CsPbInCl6 (No. 149), -1.6% uniaxial strain along [11-20] / MS1 / elastic strain energy 0.310 meV/atom / uniaxial stress (+ tensile, − compressive) -0.141 GPa
BNbO4 (No. 216), +2% biaxial strain in the (001) plane / r2SCAN meta-GGA / elastic strain energy 5.437 meV/atom / mean in-plane stress (negative in compression) 2.389 GPa